Simulation summary

Crystal	Space group	Functional	Remark	Structural energy difference relative to the C2221 form [meV per atom]
alpha-quartz SiO2	-	DFT (PBEsol)	-	-24.30
rhombohedral BaTiO3	-	LAK	doubtful: it includes the strain energy of another functional's geometry	3.71
tetragonal rutile SnO2	-	PET-OMAD-S (machine-learned potential)	-	-452.1
GaPO4	I-4	BLYP	doubtful: it includes the strain energy of another functional's geometry	-7.78
ice XI (H2O)	-	DFT-LDA	-	-14.22